{"compound": "2H-MoTe2", "space_group": "P63/mmc", "system": "point defect B_Mo", "method": "r²SCAN+rVV10", "remark": "this charge state isn't settled", "shortest B–Te bond length, q = 0 [Å]": 2.24, "off-center displacement of B (charge state 0) [Å]": 0.95, "shortest B–Te bond length, q = -1 [Å]": 2.23, "off-center displacement of B (charge state -1) [Å]": 0.92}
{"compound": "ordered Mg0.75Cd0.25Te", "space_group": "P-43m", "system": "point defect B_Te, an ordered alloy", "method": "DFT-HSE06", "shortest B–Te bond length, q = +2 [Å]": 2.27, "off-center displacement of B (charge state +2) [Å]": 2.12, "shortest B–Cd bond length, q = 0 [Å]": 2.41, "off-center displacement of B (charge state 0) [Å]": 0.05, "shortest B–Cd bond length, q = -1 [Å]": 2.26, "off-center displacement of B (charge state -1) [Å]": 0.09}